Simulation summary

Y₃IrAu₂In₃ [P6̄2m, no. 189] by r2SCAN meta-GGA -> density of states within about 0.2 eV of the Fermi level 0.637 states/eV per atom
VIrCuGa, slab model of the (110) surface, about 10 Å thick, with Ag for the outermost Cu by DFT (PBEsol) -> density of states within about 0.2 eV of the Fermi level 0.721 states/eV per atom, spin polarisation near the Fermi level -15.74 %, largest spin moment on one atom 1.056 μB